Computed values

[harmonic transition-state theory on r²SCAN+rVV10//rev-vdW-DF2] RhCl(PF3)2* → RhCl(PF3)* + PF3* on Rh(100) (remark: the same calculation in rev-vdW-DF2 missed its lab check on barriers; it probably has a faster way to split): lg(k_rev/s⁻¹) at 300 °C, site-normalised, unit coverages = 10.1, log10 of the reaction probability per gas-surface collision at 300 °C = 0.0
[harmonic transition-state theory on optB88-vdW//rev-vdW-DF2] H2* dissociation to 2 H* on N(CH3)2/Mo(321) at a coverage of 3.6 N(CH3)2/nm², A = 1.11 nm² (remark: the same calculation in rev-vdW-DF2 missed its lab check on clean surfaces' barriers): lg(k_rev/s⁻¹) at 300 °C, site-normalised, unit coverages = 1.9, log10 of the reactive sticking probability at 300 °C, assuming no blocking by the layer = -0.1